When Ir1 La2 Ni1 in R3m, rhombohedral is calculated with HSE06+D3(BJ), the lowest optical phonon at the zone centre (negative if imaginary) is 61.08 cm⁻¹.
We ran rVV10 on As1 Ba3 Na3 Sb2 in P-62m, hexagonal and found that its energy of formation is -0.88 eV/atom.
We ran DFT-PBEsol on Pb1 Sc2 in P63/mmc, hexagonal and found that its lattice constant a is 5.052 Å, its lattice constant c is 6.155 Å, its density is 7.253 g/cm³, its mean distance to the nearest neighbour is 2.970 Å and its mean distance from Sc to its 11 nearest neighbours is 3.206 Å.
We ran SevenNet-l3i5 (machine-learned potential) on Au1 F6 Pd1 Rb2 in Fm-3m, cubic and found that its energy of formation is -1.83 eV/atom.
We ran PET-MAD-S 1.6 (machine-learned potential) on Al1 As1 In1 P1 in P3m1, trigonal and found that its volume is 24.3 Å³/atom.
When Al1 B1 Cu2 Se4 in I-4, tetragonal (uniaxial strain ∥ [001]: -1.5%) is calculated with evGW0@PBEsol, the calculated smallest direct gap is 2.352 eV.
We ran PET-OMAD-S+D3(BJ) (machine-learned potential) on InGaZnO4 in R3m and found that its volume is 11.5 Å³/atom.
We ran HSE03 on F6 Fr1 Pt1 in R-3m, rhombohedral ((0001) plane strained biaxially by -1%) (remark: doubtful: the cell isn't fully relaxed) and found that its volume is 20.4 Å³/atom.
We ran DFT (LDA) on Al1 Ga3 N4 in Amm2, orthorhombic and found that its highest zone-centre vibration of the computed cell is 766.1 cm⁻¹ and its energy of mixing from GaN and AlN in the P42/mnm structure is 4.739 meV/atom.
When Cu2 Na2 O4 Zr1 in C2/m, monoclinic is calculated with SevenNet-0 (machine-learned potential), the lowest optical phonon at the zone centre (negative if imaginary) is 74.08 cm⁻¹.
We ran DFT-HSE06 on Hg3 Te4 Zn1 in Pm, monoclinic (uniaxial strain ∥ [100]: -2.4%) and found that its calculated smallest direct gap is 0.496 eV.
We ran DFT-PBEsol on Cu2O (cuprous oxide) in Fd-3m, cubic and found that its energy relative to the Pn-3m structure is 228.0 meV/atom.
We ran DFT-PBEsol on AgAuCd2Ga2Te6 in P1 (remark: doubtful: it relaxed to a cell whose proportions differ from the given one's by over 8%) and found that its bulk modulus is 47 GPa.
We ran DFT-r2SCAN on Ba1 Ir2 Ni1 in R-3m, rhombohedral and found that its volume is 23.0 Å³/atom.
We ran DFT-PBEsol on Ba1 Ga1 Ni1 Zn1 in R3m, rhombohedral and found that its lowest optical phonon at the zone centre (negative if imaginary) is 55.41 cm⁻¹, its resistivity from phonons at 300 K (in the basal plane) is 24.75 μΩ cm, its resistivity from phonons at 300 K (along c) is 95.14 μΩ cm, its electron-phonon coupling constant λ is 0.467 and its electrons' mean free path at 300 K is 5.195 nm.
When Mg2 Pb3 in R-3m, rhombohedral is calculated with r2SCAN-L, the volume is 27.6 Å³/atom.